[r2SCAN+rVV10] melt-quenched amorphous SnO2–Ga2O3–In2O3–ZnO (66.3 mol% SnO2, 14.1 mol% Ga2O3, 8.6 mol% In2O3, 11 mol% ZnO) (remark: a learned potential made the glass): high-frequency dielectric constant = 4.24, ε_s = 16.6
[r2SCAN+rVV10] melt-quenched amorphous Hf0.62Si0.38O1.29N0.48 (remark: a learned potential made the glass): high-frequency dielectric constant = 4.19, ε_s = 14.4